formula; symmetry; functional; quantum efficiency at a wavelength of 355 nm [%]
YMoN3; No. 15; a photodiode's simulation (drift-diffusion, with HSE06's gap and AMSET on r2SCAN's bands); 100
LuScN2; No. 166; a photodiode's simulation (drift-diffusion, with HSE06's gap and AMSET on r2SCAN's bands); 100